First-principles data

Calculations on interstitial O in amorphous InGaZnO4 of low density (5.53 g/cm³) (at a site where it rests at charge 0 as a peroxide ion, with O bonded to Zn at 1.96 Å, In at 2.13 Å, and O bonded to In at 2.18 Å, In at 2.24 Å, In at 2.33 Å) with DFT (r2SCAN) (remark: a learned potential made the glass; not checked against measurements, and a related check on crystals missed; the RPA puts such levels lower in energy; one site in one model; includes a lasting rearrangement of the glass) yield a transition level below conduction band (0/-2) of 0.64 eV.